First-principles data

With DFT-r2SCAN, we obtain for H at an interstitial site of a-InGaSnZnO (In:Ga:Sn:Zn = 2:1:1:2) (E$_F$ at CBM, ½H$_2$ as reference state, 145-atom structure no. 5) (remark: a learned potential made the glass; the activation energy is too high, to judge by measurements on In-Ga-Zn oxides) a formation plus migration energy for long-range diffusion, from the lowest-energy site, charge state +1 of -0.15 eV.
Calculations on the reaction RuCp2* → Ru(cyclo[CCHCHCHCH])(Cp)* + H* on Ru(0001) precovered with 3.8 CO per nm² (lateral cell area: 1.59 nm²) with rev-vdW-DF2 yield a C-H bond length in the transition state (breaking bond) of 1.53 angstrom, a magnitude of the imaginary vibrational wavenumber at the saddle point, slab kept rigid of 746 cm^-1, a net Bader charge of the adsorbate at the transition state of 0.04 e and a zero-point energy correction to the forward activation energy of -0.15 eV.
With r2SCAN on r2SCAN+rVV10 geometries, we obtain for 2H-WSe$_2$ (P63/mmc) substitutionally doped with germanium to 6.7×10²⁰ cm⁻³ (2.08% of the selenium sites) (bulk layered host at its undoped r2SCAN+rVV10 lattice constants, regularly spaced neutral dopants, without spin-orbit effects) (remark: not checked against measurements) a ΔE of the lowest split CBM level (doped minus undoped) of -0.050 eV, an unfolding weight of the lowest-energy CBM sublevel of 32 %, a ΔE of the second-lowest split CBM level (doped minus undoped) of 0.034 eV and a spectral weight of the second-lowest sublevel of the split CBM of 54 %.
With DFT-HSE06, we obtain for the Ar$_\text{i}$ defect in monoclinic As$_2$Se$_3$ in P2$_1$/c (remark: the guest may have taken a host atom's site) a nearest-neighbor Ar-Se distance (charge state +2) of 3.28 angstrom.
Calculations on an O vacancy (charge 0; 1.7 Å into the amorphous SiO2 from the interface; nearest its centre are Si at 1.5 Å, Si at 1.6 Å and O at 2.5 Å) in a stack of SiO$_2$ on a 4H-SiC(11$\bar{2}$0) substrate with PBEsol on HSE06 geometries (remark: atoms' shifts narrowly missed their lab check; one small model of the interface) yield an initial-state shift in the 2p binding energy of one silicon atom caused by the defect centered 1.5 Å away of -0.16 eV, an initial-state shift in the 2p binding energy of one silicon atom caused by the defect centered 1.6 Å away of -0.16 eV, a change in O 1s binding energy on introducing the defect (initial-state model, 2-atom average for the lower-valued of 2 kinds of site 2.5 Å from the defect centre) of 0.03 eV, a defect-induced ΔE$_B$(O 1s) (initial state, one atom 2.5 Å from the defect center, higher of 2 distinct values there) of 0.07 eV, an initial-state shift in the 1s binding energy of one carbon atom caused by the defect centered 2.7 Å away of -0.01 eV and an initial-state shift in the 2p binding energy of one silicon atom caused by the defect centered 2.9 Å away of -0.04 eV.
With r2SCAN + T-matrix, we obtain for the Sn$_\text{As}$ defect in zinc-blende AsIn (+1 charge state with 2 unpaired e⁻) (remark: not checked against measurements; the defect's scattering is probably a little low; a charged defect's resonance can depend on the cell's size; leaves out scattering by the defect's spin or reorientation; rough, as its electronic state depends on the k-points; the host's gap nearly or wholly closes in this functional; sensitive to a small gap between the defect's levels) a lowest-lying phonon scattering resonance frequency, phase-shift derived, sharp or broad of 1.4 THz.
With rev-vdW-DF2, we obtain for Al(CH$_2$CHCH$_2$)(C$_2$H$_5$) on the Al-terminated (100) surface of NiAl (remark: some starts fell apart, so it may be short-lived) a q$_{ads}$ (Bader) of -1.73 e, a ΔWF on adsorption, 1.0 nm² per adsorbate of -0.04 eV and an ω$_{max}$ of the adsorbate (harmonic) of 2976 cm^-1.
With DFT-HSE06, we obtain for the Ir$_\text{Zr}$ defect in monoclinic O$_2$Zr in P2$_1$/c (charge 0, spin 1/2, about C1 symmetry, nucleus: O with 1 Ir at 1.98 Å and 2 Zr at 2.08 to 2.11 Å, 1.98 Å from the atom with the most spin) a ¹⁷O principal hyperfine coupling constant (smallest in magnitude) of 1.01 MHz, a ¹⁷O HFC principal value A$_{ii}$ (second largest in magnitude) of 3.79 MHz, a principal component of A(¹⁷O) with the largest absolute value of -11.1 MHz and a core-polarization contribution to the ¹⁷O isotropic hyperfine coupling constant of 1.75 MHz.
Calculations on CoH(PF$_3$)$_4$ on Si-terminated CoSi$_2$(111) with 4.0 preadsorbed CH$_3$ per nm² (lateral cell area: 1.49 nm²) with optB88-vdW//rev-vdW-DF2 (remark: the same calculation in rev-vdW-DF2 missed its lab check on clean surfaces) yield an E$_{ads}$ (negative if bound) of -0.83 eV and a weakening of adsorption relative to the clean surface (positive if weaker) of -0.09 eV.
With r2SCAN + one-dimensional multiphonon theory with HSE06 coupling, we obtain for the W$_\text{In}$–v$_\text{Zn}$ pair in GaInO$_4$Zn in P2/m (with an ordered cation distribution, In sublattice site surrounded by 6 O at 2.19 Å on average, net spin moment 0 μB when the charge is +1 and 1 μB when it is 0) (remark: one charge would lose its carrier to a band; other routes probably dominate; such values missed their lab check badly, and real capture can be far faster) a σ$_n$(T = 300 K) for direct multiphonon capture of an electron at a defect of charge +1 of 2.8e-20 cm² and a hole-capture cross section of the 0 charge state at room temperature, direct multiphonon process of 2e-21 cm².
With HSE06 ΔSCF on r2SCAN+rVV10 geometries, we obtain for a C atom (in C2H6In; bonded to 3 H and In; one of 2 alike) of the adsorbed product of the step O-H* + InMe3 → O-InMe2* + CH4 on hydroxylated rutile SnO$_2$(110), 4.7 OH_t and 4.7 OH_b per nm² (coverage = 0.78/nm2) (remark: its lab check passed, but had no case like this; the product may have lower forms) a binding energy E$_b$ of the carbon 1s level with respect to the vacuum level of the surface without adsorbates (calibrated to one measured line) of 288.84 eV.
Calculations on rock-salt-structured CaO with Ca-site Be substitution (2 in 16 f.u.) (one quasi-random supercell, stress: none, space group: P$\bar{1}$, pseudocubic axes: a ≤ b ≤ c) with PBEsol on r2SCAN+rVV10 geometries (remark: not checked against measurements) yield a mean Born effective charge Z*$_{aa}$ of Be of 1.77 e, a site-averaged b-axis Born effective charge of beryllium of 1.69 e, an average Born effective charge of Be along the c axis of 1.61 e, a mean Born effective charge Z*$_{aa}$ of Ca of 2.32 e, a site-averaged b-axis Born effective charge of calcium of 2.33 e and an average Born effective charge of Ca along the c axis of 2.34 e.